{"formula": "monoclinic As2Zn", "xc": "HSE06", "remark": "doubtful: it includes the strain energy of another functional's geometry", "formation enthalpy [eV/atom]": -0.25, "lab value": "formation enthalpy -7.6 kcal/mol (298 K)"}